Calculated properties

compound, space group, system, theory, remark, E_C − E_D (HSE06) [eV], "HSE06 ionization energy of the deepest defect level, measured from the nearer band edge [eV]"
Cd2SnSiAs4, I-4, W on Sn's site, the study of a defect in HSE06 (with r2SCAN+rVV10's lattice and size correction), -, 0.36, 0.36
InGaN2, I-42d, As on Ga's site, a hydrogen-like model (on r2SCAN's band mass), a hydrogen-like estimate, 0.01, 0.04
wolframite-type MgMoO4, -, substitutional scandium impurity at the magnesium site (Sc_{Mg}), the study of a defect in HSE06 (with r2SCAN's lattice and size correction), -, 0.60, 0.60
BiInS3 (bismuth indium sulfide), P21/m, substitutional tungsten impurity at the bismuth site (W_{Bi}), the study of a defect in HSE06 (in r2SCAN+rVV10's lattice), -, 0.85, 0.85